Computed values

* SrFe2(PO4)2·2H2O (C2/m): r2SCAN+U net moment 0.00 μB per atom